* monoclinic HfNb3Si4 [Pm, No. 6]: PBEsol mean density of states in a window of roughly ±0.2 eV centred on EF 0.531 states/eV per atom
* Sr2HfMnO6 [P4/mmm], +4.5% uniaxial strain along [100]: PBE (remark: not the ground state; doubtful) mean density of states in a window of roughly ±0.2 eV centred on EF 0.199 states/eV per atom, spin polarisation of the electronic states near the Fermi level 79.77 %
* BaLaCu2O6 [P4/mmm]: AM05 (remark: doubtful) mean density of states in a window of roughly ±0.2 eV centred on EF 0.423 states/eV per atom
* AuCuNiSn [Pmn21], +1% uniaxial strain along [001], other dimensions held: PBE mean density of states in a window of roughly ±0.2 eV centred on EF 0.464 states/eV per atom, E_strain 0.639 meV/atom, longitudinal stress in uniaxial tension (+) or compression (−) 1.427 GPa
* Rh2FeSn [Fm-3m]: PBEsol mean density of states in a window of roughly ±0.2 eV centred on EF 1.398 states/eV per atom, mean Fermi speed 1.864 10⁵ m/s, spin polarisation of the electronic states near the Fermi level -68.27 %, maximum site-projected spin moment 3.124 μ_B
* EuGe2-type barium disilicide: PBE mean density of states in a window of roughly ±0.2 eV centred on EF 0.328 states/eV per atom, mean Fermi speed 5.455 10⁵ m/s
* monoclinic Co2Pt2PdNi [C2/m, No. 12], (001) in-plane biaxial strain of -0.5%: BLYP mean density of states in a window of roughly ±0.2 eV centred on EF 1.093 states/eV per atom, spin polarisation of the electronic states near the Fermi level -62.37 %, maximum site-projected spin moment 1.897 μ_B
* orthorhombic ordered Nb0.25Ta0.75Si [Pmmm, No. 47], at a pressure of 5 GPa: PBEsol mean density of states in a window of roughly ±0.2 eV centred on EF 0.402 states/eV per atom
* monoclinic Au4PO4Br [C2/m, No. 12]: PBEsol mean density of states in a window of roughly ±0.2 eV centred on EF 0.574 states/eV per atom
* orthorhombic calcium digermanide (CaGe2) [Cmmm, No. 65]: PBE+D3(BJ) mean density of states in a window of roughly ±0.2 eV centred on EF 0.420 states/eV per atom
* hexagonal AgIn [P-6m2, No. 187], (11-20) in-plane biaxial strain of +2%: PBE mean density of states in a window of roughly ±0.2 eV centred on EF 0.300 states/eV per atom, mean Fermi speed 11.62 10⁵ m/s, average in-plane stress (tensile positive) 0.690 GPa
* AuGaSeTe, 2D slab: r²SCAN mean density of states in a window of roughly ±0.2 eV centred on EF 0.589 states/eV per atom